Within r2SCAN meta-GGA, a C dangling bond (backed by three Si) with added SH near the interface of SiO2 on the polar faces of 4H-SiC (interface 2 (SiO2 on the carbon face, (000-1), of 4H-SiC), 0.9 Å into the 4H-SiC) (remark: one site in one model; this method missed its lab check) is found to have a S–H bond length in charge state 0 of 1.342 angstrom, an ωe of the S-H stretch, charge state 0 of 2539 cm⁻¹, an anharmonic S-H stretch wavenumber, charge state 0 of 2357 cm⁻¹, a harmonic S–D stretching frequency, charge state 0 of 1823 cm⁻¹ and an anharmonic ν(S-D), q = 0 of 1731 cm⁻¹.